Computed values

Calculations on LaMgY (space group Cmcm) with rev-vdW-DF2 (remark: doubtful: it includes the strain energy of another functional's geometry) yield a formation energy per atom of -0.04 eV per atom.